Computed values

| formula | symmetry | case | theory | result |
|---|---|---|---|---|
| ScTbRb₂Te₄ | P2/m | zirconium incorporated on the scandium sublattice (Zr_Sc) | r2SCAN+rVV10 with HSE06 band edges | unpaired electrons (charge +1) 0.00; unpaired electrons (charge 0) 1; unpaired electrons (charge -1) 2 |
| (001) Zn₂Pd₃Nb surface | P4/mmm | outermost layer Pd, subsurface Nb | r2SCAN meta-GGA | work function 4.2 eV |